Formula; Case; Theory; Vacuum-referenced VBM of the slab's upper half [eV]; LUMO level of the upper half of the slab relative to vacuum [eV]
initially bare AlN(10-10), after adsorbing 3.2 HBr per nm²; 0.93 nm² cell; HSE06//r2SCAN+rVV10; -7.28; -2.92